Computed values

Crystal & Symmetry & Functional & B_0 [GPa] \\
\hline
CdSc2O4 & Fd-3m, #227 & SevenNet-0+D3(BJ) (machine-learned potential) & 140 \\